Simulation summary

Q: What does HSE06 ΔSCF on r2SCAN+rVV10 geometries give for a Hf atom (bonded to 3 N and C, and to 3 N of the surface) of intact adsorbed HfCp(NMe2)3 on pristine β-Si3N4(0001) (surface coverage 0.67 nm⁻²) (remark: its lab check passed, but had no case like this; the surface is metastable, as it has a lower form; partly dissociated, with a bond stretched by over 18%; its calibration, in a metal, may not carry over; at best metastable, as a reacted form is lower; less sure, as electrons probably drifted into a level that the hole pulls down; less sure for a transition metal in a compound)?
A: The EB(Hf 4f7/2) (adsorbate-free surface E_vac = 0, calibrated to one experimental line) is 22.25 eV.

Task: estimate the r2SCAN+rVV10 result for one Ar atom in non-crystalline Sc2O3 (guest in the most stable position of one cell, its centre 2.06 Å from the nearest atom of the empty glass, nearest guest–host pair Ar–O at 2.53 Å) (remark: not checked against measurements; a learned potential made the glass; bonds of the glass change).
Answer: E(host + dissolved gas) − E(host) − E(free gas) 2.30 eV and ZPE term in the dissolution energy 0.04 eV

Task: estimate the HISS result for a normal near-interfacial Si-Si bond (N added) in SiO2-on-Si(001) model 2 (in the silicon, 1.9 Å away from interface 1) (remark: one site in one model; the defect moves or rebonds away from this site; not checked against measurements).
Answer: N binding energy at fixed charge state q = +1 (free-atom reference, positive = bound) 8.15 eV, binding energy referenced to a single N atom in vacuum (p-type limit with EF at the Si VBM, positive for exothermic binding) 6.83 eV and E_bind (isolated N atom reference, EF = EV + Eg/2 of Si, > 0 if bound) 6.12 eV

Q: What does r2SCAN+rVV10 give for a single Ga adatom on bare TiN(100)?
A: The d(ad–N), shortest, most stable site is 2.01 Å, the adsorption height at the most stable site, measured from the clean surface's topmost atom is 1.92 Å, the Bader partial charge at the energetically preferred site is -0.07 e and the absolute Hirshfeld spin moment of the adatom at its most stable site is 0.00 μ_B.